First-principles data

TASK gives substitutional N on the O site near the a-SiO2/a-InGaZnO4 interface, model 2 (3.5 Å from interface 1 on the amorphous InGaZnO4 side) (remark: one site in one model; includes a wider rearrangement of the stack; an unsure charge correction; the same calculation in HSE06 missed its lab check) a defect level (+5/-1) above EV of a-InGaZnO4 of 1.25 eV.